Calculated properties

Formula, Symmetry, System, Functional, Result
orthorhombic ordered W0.5Mo0.5Te2, "Pmma, No. 51", "2D sheet, 2-layer slab", r2SCAN, theoretical lowest direct band-gap energy E_dir 1.114 eV
monoclinic ordered PbSe0.4Te0.6(010), "C2/m, No. 12", 12.6 Å thick film, r2SCAN, electron affinity χ 3.4 eV